First-principles data

[B3LYP-D4/C-PCM with no outer waters] aqueous [Mo(OH)2(H2O)4]⁺, octahedral, quartet: bond length from Mo to hydroxide = 2.020 Å, shortest bond length from Mo to water = 2.185 Å, longest bond length from Mo to water = 2.241 Å